Computed values

We ran PET-OMat-S (machine-learned potential) on ZrLiSiP (space group P4/nmm, #129) and found that its E_f is -0.9 eV per atom.
When Al₂Pt₄P₃I₃ (space group P3m1, #156) is calculated with r²SCAN (remark: doubtful: it includes the strain energy of another functional's geometry), the E_f is -0.3 eV per atom.
When ordered PtGe₀.₅Si₀.₅ (space group Pmc2₁, #26) is calculated with PET-OMAD-S (machine-learned potential), the E_f is -0.6 eV per atom.
When D022 niobium trialuminide (space group I4/mmm, #139) is calculated with rVV10+SOC (remark: doubtful: it includes the strain energy of another functional's geometry), the E_f is -0.4 eV per atom.
When beta-NaFeO2-type magnesium silicon nitride is calculated with PET-MAD-S 1.6 (machine-learned potential), the E_f is -1.4 eV per atom.
In the lab, LaSb (Fm-3m) shows a formation enthalpy of -70.8 kcal/mol (NaCl type). We ran PET-OMat-S (machine-learned potential) on B1 lanthanum monoantimonide and found that its E_f is -1.3 eV per atom.
When MoHfW₂Se₈ (space group P1, #1) is calculated with PET-OMat-S (machine-learned potential) (remark: doubtful: it includes the strain energy of another functional's geometry), the E_f is -0.7 eV per atom.
Experimentally, PdSi (Pnma) has a formation enthalpy of -54 kJ/mol. We ran GGA-PBE on palladium monosilicide (space group P2₁3, #198) and found that its E_f is -0.4 eV per atom.
We ran MACE-MPA-0 (machine-learned potential) on GaIn₅N₃As₃ (space group P31m, #157) and found that its E_f is 0.1 eV per atom.
When HgCd₅S₆ (space group Pm, #6) is calculated with rev-vdW-DF2, the E_f is -0.7 eV per atom.
Experimentally, NbC (Fm-3m) has a formation enthalpy of -140.6 kJ/mol (fcc, 298 K). When rock-salt niobium(IV) carbide (space group Fm3̄m, #225) is calculated with GGA-PBEsol, the E_f is -0.7 eV per atom.
We ran r²SCAN+rVV10 on BiSbSe₃ (space group R3m, #160) (remark: doubtful: it includes the strain energy of another functional's geometry) and found that its E_f is -0.3 eV per atom.